- the reaction Ru(dmbd)(CO)3(g) + 2 HCHO(g) → Ru(s) + 3 C2H2(g) + 5 CO(g) + 4 H2(g), dmbd: 2,3-dimethylbutadiene: RPBE//rev-vdW-DF2 (remark: this method missed its lab check, putting depositions too far uphill) reaction energy (electronic) 10.27 eV, Gibbs free energy of reaction at 200 °C and 1 bar partial pressure of each gas 2.99 eV, Gibbs free energy of reaction at 300 °C and 1 bar partial pressure of each gas 1.73 eV, Gibbs free energy of reaction at 400 °C and 1 bar partial pressure of each gas 0.46 eV